Simulation summary

NaTl2GaF6 (space group Fm-3m) by G0W0 with spin-orbit coupling => computed band gap 7.15 eV
KCaF3 (space group Pnma) by HSE06 => computed band gap 8.97 eV; vs measured: band gap 10.86 eV